Computed values

At the ωB97M-V//r2SCAN+rVV10 level, HNMe2 adsorbed on chlorinated rutile TiO2(110), with 2.6 terminal Cl and 2.6 bridging Cl per nm² (coverage 0.87 per nm², intact) (remark: not checked against measurements; depends on the slab's thickness) shows an Ead (negative values indicate attraction to the surface) of -1.74 eV.

At the RPBE//rev-vdW-DF2 level, Ni(iPr-dad)2 adsorbed on Ni/Si-terminated NiSi(111) (iPr-dad: 1,4-diisopropyl-1,4-diazabutadiene) (remark: the same calculation in rev-vdW-DF2 missed its lab check) shows an adsorption energy, with more negative values meaning stronger binding of 0.89 eV and a ΔE_form (ref. Ni(s), CH4(g), NH3(g), H2(g)) of 20.39 eV.

At the r2SCAN+rVV10 level, ZrCl4 on GaN(0001) with the top Ga atoms 75% OH- and 25% H2O-covered (intact molecule, surface coverage 0.95 nm^-2) (remark: not checked against measurements; partly dissociated, with a bond stretched by over 18%; the slab has an unscreened polarization field; the surface is metastable, as it has a lower form; at best metastable, as a reacted form is lower in r2SCAN+rVV10) shows an Ead (negative values indicate attraction to the surface) of -1.93 eV.

According to RPBE//rev-vdW-DF2, AlCl on Ni(111) (remark: the same calculation in rev-vdW-DF2 missed its lab check) has an adsorption energy, with more negative values meaning stronger binding of -2.49 eV and a formation energy with Al(s), HCl(g) and H2(g) as reference states of -2.16 eV.